Task: estimate the HSE result for Fe on Ga's site next to P on N's site in wurtzite GaN (space group P63mc) (charge -1, spin 2, about Cs symmetry, nucleus: N with 4 Ga at 1.95 to 1.98 Å, 2.79 Å from the atom with the most spin).
Answer: principal ¹⁴N hyperfine value (smallest in size) 3.12 MHz, principal ¹⁴N hyperfine value (middle in size) 3.17 MHz, principal ¹⁴N hyperfine value (largest in size) 4.38 MHz and core-polarization part of the isotropic ¹⁴N hyperfine coupling -0.20 MHz

Q: What does HSE give for Ga on Al's site next to O on N's site in wurtzite AlN (space group P63mc) (charge 0, spin 1/2, about Cs symmetry, nucleus: N with 3 Al at 1.87 to 1.89 Å and 1 Ga at 1.96 Å, 1.96 Å from the atom with the most spin, mean of 2 alike) (remark: this charge is never the stable one)?
A: The principal ¹⁴N hyperfine value (smallest in size) is 21.5 MHz, the principal ¹⁴N hyperfine value (middle in size) is 21.6 MHz, the principal ¹⁴N hyperfine value (largest in size) is 28.8 MHz and the core-polarization part of the isotropic ¹⁴N hyperfine coupling is -1.85 MHz.

Task: estimate the HSE result for N on O's site next to N on O's site in monoclinic ZrO2 (space group P21/c) (charge +1, spin 1/2, on the O site with 3 Zr at a mean 2.09 Å and the O site with 3 Zr at a mean 2.09 Å, about C1 symmetry, nucleus: N with 1 N at 1.35 Å and 3 Zr at 2.21 to 2.22 Å, part of the defect, 1.35 Å from the atom with the most spin).
Answer: principal ¹⁴N hyperfine value (smallest in size) -9.46 MHz, principal ¹⁴N hyperfine value (middle in size) -10.3 MHz, principal ¹⁴N hyperfine value (largest in size) 29.3 MHz and core-polarization part of the isotropic ¹⁴N hyperfine coupling -12.6 MHz

Task: estimate the HSE result for a Ti substitutional on B in zinc blende boron nitride (charge 0, spin 1/2, about D2d symmetry, nucleus: N with 4 B at 1.54 to 1.57 Å, 3.99 Å from the atom with the most spin, mean of 8 alike).
Answer: principal ¹⁴N hyperfine value (smallest in size) 0.74 MHz, principal ¹⁴N hyperfine value (middle in size) 0.76 MHz, principal ¹⁴N hyperfine value (largest in size) 1.16 MHz and core-polarization part of the isotropic ¹⁴N hyperfine coupling -0.03 MHz

Q: What does HSE give for a complex of a N substitutional on O and a Ta substitutional on Hf in monoclinic hafnia (charge -1, spin 1/2, on the O site with 4 Hf at a mean 2.20 Å, about C1 symmetry, nucleus: N with 3 Hf at 2.11 to 2.16 Å and 1 Ta at 2.12 Å, part of the defect, 2.12 Å from the atom with the most spin)?
A: The principal ¹⁴N hyperfine value (smallest in size) is 0.56 MHz, the principal ¹⁴N hyperfine value (middle in size) is -3.03 MHz, the principal ¹⁴N hyperfine value (largest in size) is -3.58 MHz and the core-polarization part of the isotropic ¹⁴N hyperfine coupling is -0.29 MHz.

Task: estimate the HSE result for Cl on C's site next to interstitial N in 4H-SiC (space group P63mc) (4H polytype, charge -1, spin 1/2, on the hexagonal site of C, about Cs symmetry, nucleus: N with 3 Si at 1.77 to 1.85 Å, part of the defect, 4.09 Å from the atom with the most spin).
Answer: principal ¹⁴N hyperfine value (smallest in size) 0.85 MHz, principal ¹⁴N hyperfine value (middle in size) 0.86 MHz, principal ¹⁴N hyperfine value (largest in size) 1.63 MHz and core-polarization part of the isotropic ¹⁴N hyperfine coupling -0.19 MHz

Task: estimate the HSE result for C on Si's site next to Hf on Si's site in β-Si3N4 (space group P63/m) (charge -1, spin 1/2, about Cs symmetry, nucleus: N with 1 C at 1.46 Å and 2 Si at 1.74 to 1.78 Å, 1.46 Å from the atom with the most spin, mean of 2 alike).
Answer: principal ¹⁴N hyperfine value (smallest in size) -1.65 MHz, principal ¹⁴N hyperfine value (middle in size) -2.02 MHz, principal ¹⁴N hyperfine value (largest in size) 7.16 MHz and core-polarization part of the isotropic ¹⁴N hyperfine coupling -1.67 MHz

Q: What does HSE give for a complex of a N substitutional on O and a Sb substitutional on Sn in tetragonal rutile tin dioxide (charge +1, spin 1/2, about Cs symmetry, nucleus: N with 1 Sb at 2.07 Å and 2 Sn at 2.14 Å, part of the defect and with the most spin)?
A: The principal ¹⁴N hyperfine value (smallest in size) is -9.45 MHz, the principal ¹⁴N hyperfine value (middle in size) is -10.2 MHz, the principal ¹⁴N hyperfine value (largest in size) is 115 MHz and the core-polarization part of the isotropic ¹⁴N hyperfine coupling is -43.2 MHz.

Task: estimate the HSE result for a complex of a N substitutional on O and a N substitutional on O in cubic yttria (space group Ia-3) (charge +1, spin 1/2, about C2 symmetry, nucleus: N with 1 N at 1.38 Å and 3 Y at 2.27 to 2.48 Å, part of the defect and with the most spin, mean of 2 alike).
Answer: principal ¹⁴N hyperfine value (smallest in size) -8.08 MHz, principal ¹⁴N hyperfine value (middle in size) -9.63 MHz, principal ¹⁴N hyperfine value (largest in size) 56.4 MHz and core-polarization part of the isotropic ¹⁴N hyperfine coupling -21.8 MHz